Calculated properties

Within LAK, the Vac_Mo× defect in tetragonal MoHfSi₄ in P4/mmm (24-atom cell) is found to have a DOS within ~0.4 eV of EF of 0.329 states/eV per atom. cubic Rh₇W in Fm3̄m was studied in r²SCAN-L, where its DOS within ~0.4 eV of EF equals 1.128 states/eV per atom. trigonal RhHfGe in P31m was studied in AM05, where its DOS within ~0.4 eV of EF equals 0.581 states/eV per atom. a hexagonal Cu₃YMg₃(0001) slab in P6₃/m (6.5 Å film) was studied in DFT-LDA (remark: doubtful), where its DOS within ~0.2 eV of EF equals 0.429 states/eV per atom. Within GGA-PBEsol, tetragonal GaRhIrTi in I4̄m2 is found to have a DOS within ~0.4 eV of EF of 0.298 states/eV per atom. Within r²SCAN+SOC, the C_S defect in hexagonal Zr₃N₂S in P6₃/mmc (1 in 6) is found to have a ΔE_sub of 2.6 eV. orthorhombic Pt₃Ni₂Sc in Cmmm was studied in MACE-MPA-0 (machine-learned potential), where its atomic volume equals 16 Å3/atom. Within r2SCAN meta-GGA, hexagonal IrZr₆Sb₂ in P6̄2m is found to have a DOS within ~0.4 eV of EF of 0.737 states/eV per atom. A thin (100)-oriented layer of Pd₇ScGe₂ (about 8 Å thick (on the ordered crystal's own axes), with Cu for the outermost Pd) was studied in BEEF-vdW (remark: doubtful: the cells may differ in a second way, such as a distortion that only some of them made, so their differences needn't come from the stated change), where its WF equals 4.5 eV. orthorhombic HfS₂ in Cmc2₁ was studied in PET-OMAD-S+D3(BJ) (machine-learned potential), where its atomic volume equals 21 Å3/atom. monoclinic Ga₂Cu₂TeS₃ in C2 was studied in r2SCAN meta-GGA, where its mass density equals 4.948 g/cm^3, its average nearest-neighbor distance equals 2.338 Å, its unit-cell edge length a equals 12.14 Å, its lattice parameter b equals 5.482 Å, its lattice parameter c equals 5.514 Å and its conventional-cell β equals 116.3 °. monoclinic Mo₂W₄C₃ in Cm was studied in MACE-MPA-0 (machine-learned potential), where its enthalpy of formation equals -0.1 eV atom⁻¹.